Calculated properties

| formula | system | functional | shortest Al–Rh bond length between adsorbate and surface [Å] | shortest adsorbate-surface Al-Al bond length [Å] |
|---|---|---|---|---|
| additional Al adatom on Rh(211) already carrying 5.6 Al atoms/nm² | supercell area of 1.07 nm² | rev-vdW-DF2 | 2.46 | 2.89 |